vdW-DF2 gives chalcopyrite AgGaSe2(110) (6.3 Å thick film) an E_vac − E_VBM of 5.99 eV.